First-principles data

DFT (PBEsol) run on Li2Pd7Pt7 in C2, monoclinic, biaxial ε∥ = +1.5%, (001) plane finished: volume = 14.6 Å³ per atom
HSE06@PBE run on ordered Mg0.5Zn0.5I2 in P2/m, monoclinic finished: calculated smallest direct gap = 3.260 eV
WC run on Cu7In4Ni in P-3m1, trigonal finished: density of states within about 0.4 eV of the Fermi level = 0.269 states/eV per atom
MACE-MPA-0+D3(BJ) (machine-learned potential) run on Ca3SeSi in Imma, orthorhombic, (001) plane strained biaxially by -3%, remaining dimensions unchanged finished: energy relative to the unstrained cell = 11.93 meV/atom, mean in-plane stress, positive in tension = -2.400 GPa